Cs6GaBi3 [P2_1/m] by r2SCAN+rVV10 → bulk modulus 13 GPa
ErVB3 [P2_1/m] by DFT (PBE) → bulk modulus 182 GPa
CsTlHgSe2 [Pmc21] by r2SCAN+rVV10 → bulk modulus 21 GPa
Pt5Sn [Cmmm] by DFT (PBE) → bulk modulus 214 GPa
RbBe2CN3 [Cmcm] by r2SCAN+rVV10 → bulk modulus 78 GPa
RhIrBeAl [I4/mmm] by r2SCAN meta-GGA → bulk modulus 236 GPa
KTaN2 [I-42d] by r2SCAN+rVV10 → bulk modulus 62 GPa
L21 Co2ZrAl by r2SCAN meta-GGA → bulk modulus 150 GPa
ScRu2B3 [Cmcm] by DFT (PBE) → bulk modulus 246 GPa
BaPdS2 [Cmcm] by r2SCAN+rVV10 → bulk modulus 49 GPa
AgSbCl [P-3m1] by r2SCAN+rVV10 → bulk modulus 42 GPa
W2Mo2B3 [Imm2] by r2SCAN meta-GGA → bulk modulus 322 GPa